Simulation summary

We ran RPBE on In at the coincidence-site interface formed by joining Mo(110) to Ru(0001) (one solute atom per 1.05 nm², matched at 15:16 surface cells, rotated by 24.7°, Ru strained by 3% and 0.9%) (remark: the same calculation in r2SCAN missed its lab check; an idealized interface, with no sites tried inside the Ru) and found that its free-surface minus interface segregation energy per solute atom (Rice-Wang, negative = embrittling), with the solute on the Mo fracture surface is -1.72 eV.
When Cr at the Σ5 (210)/[001] symmetric tilt GB in body-centred cubic Mo (one solute atom per 0.89 nm²) is calculated with DFT (PBEsol) (remark: only its sign in r2SCAN was checked against measurements; the fracture surfaces are metastable), the effect of solute on work of separation, per solute atom, Rice-Wang (positive = cohesion-enhancing, negative = embrittling), without solute rearrangement to other surface sites is 0.39 eV.
We ran DFT (PBEsol) on Ta-for-Ni substitution at the Σ9 (221)[11̄0] STGB of CsCl-type NiAl (one solute atom per 0.74 nm²) (remark: not checked against measurements; may depend strongly on the coverage; the cut leaves faces that lie above the crystal's plain ones) and found that its Rice-Wang change in work of separation per solute atom, solute at its most stable site on either fracture surface (negative if embrittling) is -0.81 eV.
When the Sn_Al substitutional defect at the (112) symmetric [11̄0]-tilt grain boundary in θ-CuAl₂ (one solute atom per 0.83 nm²) is calculated with DFT (r2SCAN) (remark: not checked against measurements; the fracture surfaces are metastable), the effect of solute on work of separation, per solute atom, Rice-Wang (positive = cohesion-enhancing, negative = embrittling), without solute rearrangement to other surface sites is -0.57 eV, the areal change in separation energy caused by the solute, with no solute rearrangement to other sites on the fracture surface is -0.11 J/m2 and the surface segregation energy from a substitutional site in bulk CuAl₂, solute left at its as-cleaved site (negative if bound) is -0.85 eV.
We ran DFT (r2SCAN) on Zr at the coincidence interface of Rh(111) with Ta-terminated WC-type TaN(0001) (one solute atom per 1.00 nm², matched at 16:13 surface cells, rotated by 13.9°, TaN strained by 1.5% and 1.5%) (remark: this method missed its lab check; an idealized interface, with no sites tried inside the TaN; the host has moments that may be an artifact; the conductor would break within itself first) and found that its solute-induced change in the work of separation per solute atom in the Rice-Wang model, solute on the TaN side after fracture (negative = embrittling) is 1.91 eV and its change in work of separation per unit area, solute on the TaN fracture surface is 0.31 J/m2.
When Ar at the coincidence interface of Cu(111) with bcc Ta(110) (one solute atom per 0.78 nm², matched at 14:10 surface cells, rotated by 10.2°, Ta strained by 3.1% and -2.7%) is calculated with RPBE (remark: the same calculation in r2SCAN missed its lab check; an idealized interface, with no sites tried inside the Ta; the conductor would break within itself first), the free-surface minus interface segregation energy per solute atom (Rice-Wang, negative = embrittling), with the solute on the Cu fracture surface is -5.06 eV.
When fluorine at the Σ19 (116)[11̄0] symmetric tilt boundary of body-centered cubic W (one solute atom per 0.62 nm²) is calculated with DFT (PBEsol) (remark: only its sign in r2SCAN was checked against measurements), the effect of solute on work of separation, per solute atom, Rice-Wang (positive = cohesion-enhancing, negative = embrittling), without solute rearrangement to other surface sites is -2.94 eV.
We ran DFT (r2SCAN) on B at the coincidence interface of Cu(111) with Si-terminated 3C-SiC(111) (one solute atom per 0.72 nm², matched at 13:9 surface cells, rotated by 13.9°, SiC strained by -1.4% and -1.4%) (remark: this method missed its lab check; an idealized interface, with no sites tried inside the SiC; the conductor would break within itself first) and found that its free-surface minus interface segregation energy per solute atom (Rice-Wang, negative = embrittling), with the solute on the Cu fracture surface is 0.66 eV and its change in work of separation per unit area (solute on the Cu fracture surface) is 0.15 J/m2.
When interfacial Sc in the Cu(111)/Al₂O₃(0001) coincidence interface (alpha polymorph of Al₂O₃, Al-terminated) (one solute atom per 0.72 nm², matched at 13:4 surface cells, rotated by 13.9°, Al2O3 strained by -4.2% and -4.2%) is calculated with RPBE (remark: the same calculation in r2SCAN missed its lab check; an idealized interface, with no sites tried inside the Al2O3; the cell's two interfaces act on each other across the thin layer; the fracture surfaces are metastable), the free-surface minus interface segregation energy per solute atom (Rice-Wang, negative = embrittling), with the solute on the Cu fracture surface is 1.98 eV.
When Ru substituting for Si at the coincidence interface of tetragonal WSi2(110) with Si-terminated 3C-SiC(111) (one solute atom per 0.71 nm², matched at 4:9 surface cells, rotated by 0.2°, SiC strained by -1.7% and -2.5%) is calculated with DFT (PBEsol) (remark: the same calculation in r2SCAN missed its lab check; an idealized interface, with no sites tried inside the SiC; includes a transfer of charge that parted faces wouldn't have), the solute-induced change in the work of separation per solute atom in the Rice-Wang model, solute on the SiC side after fracture (negative = embrittling) is 1.51 eV.
When H at the coincidence interface of W(001) with TiN(001) (one solute atom per 0.80 nm², matched at 8:9 surface cells, rotated by 45°, TiN strained by -0.2% and -0.2%) is calculated with RPBE (remark: the same calculation in r2SCAN missed its lab check; an idealized interface, with no sites tried inside the TiN), the free-surface minus interface segregation energy per solute atom (Rice-Wang, negative = embrittling), with the solute on the W fracture surface is -0.72 eV.
We ran RPBE on solute P at the coherent Ir(111)/Ru(0001) heterointerface (one solute atom per 0.77 nm², matched at 1:1 surface cells, rotated by 0°, Ru strained by 0.5% and 0.5%) (remark: the same calculation in r2SCAN missed its lab check; an idealized interface, with no sites tried inside the Ru; the conductor would break within itself first) and found that its free-surface minus interface segregation energy per solute atom (Rice-Wang, negative = embrittling), with the solute on the Ru fracture surface is -3.21 eV.